| Crystal | Symmetry | System | Functional | Remark | Result | experimental value |
|---|---|---|---|---|---|---|
| In2AlSb2As | Imm2 | - | DFT-PBE | doubtful: the gap is so narrow that the bands may be crossed or inverted | computed smallest valence-to-conduction band gap at the same k-point 0.087 eV | - |
| TiGeO₄ | Cmmm | neutral Ge vacancy, 24-atom simulation cell | DFT-HSE06 | - | computed widest band gap in the vicinity of the Fermi level 1.653 eV; computed energy gap between occupied and unoccupied states 1.494 eV; net spin magnetisation per cell 4 μ_B; maximum site-projected spin moment 0.935 μ_B | - |
| lead (Pb) | - | (0001)-oriented slab, ~15 Å thick, outermost Pb replaced by Ge | DFT-PBE | - | density of states within about 0.2 eV of the Fermi energy 0.577 states/eV per atom | - |
| (100) ordered FeSe₀.₅Te₀.₅ surface | Pmmn | t_film = 5.8 Å | DFT (LDA) | - | computed E_gap 0.00 eV | - |
| rock-salt TiC | Fm-3m | (001) surface, 8.6 Å film | DFT-PBEsol | - | specific surface energy 1.93 J/m^2 | TiC (Fm-3m): mean surface energy 1.19 J/m² (polycrystal) |
| CdZnS2 | R3m | (11-20) surface, 9.8 Å film | DFT-HSE06 | - | electron affinity (EA) 3.65 eV | - |
| ordered MgS₀.₂₅Se₀.₂₅Te₀.₅ | Pm | P atom occupying a Se lattice site, 1 out of 4 | DFT-PBE | - | a-axis length 7.470 Å; lattice constant b 4.338 Å; c-axis lattice parameter 7.642 Å; mean distance between the dopant and its 4 nearest neighbours 2.505 Å; change in average atomic volume -0.702 % | - |
| platinum disulfide (PtS₂) | P-3m1 | nanosheet, 1 monolayer | DFT-HSE06 | - | electron affinity (EA) 4.37 eV | - |